{"formula": "SnGe2TiO8", "sg": "Cmm2", "xc": "rigid-ion Morse (force field)", "lowest optical-branch frequency at the BZ center (negative for an imaginary mode) [cm⁻¹]": 179.7}
{"formula": "beta-cristobalite SiO2", "sg": "Fd-3m", "case": "ε_[111] = -2.4%, uniaxial", "xc": "DFT-PBEsol", "lowest optical-branch frequency at the BZ center (negative for an imaginary mode) [cm⁻¹]": -121.6}
{"formula": "w-BN", "sg": "P63mc", "case": "+1.12% [1-100]/[11-20] shear strain", "xc": "non-SCC DFTB (tight binding)", "lowest optical-branch frequency at the BZ center (negative for an imaginary mode) [cm⁻¹]": 461.5}
{"formula": "HfZrC2", "sg": "P4/mmm", "case": "ε = -3.6% along [001], all other strain components zero", "xc": "PET-MAD-S 1.6 (machine-learned potential)", "lowest optical-branch frequency at the BZ center (negative for an imaginary mode) [cm⁻¹]": 175.9}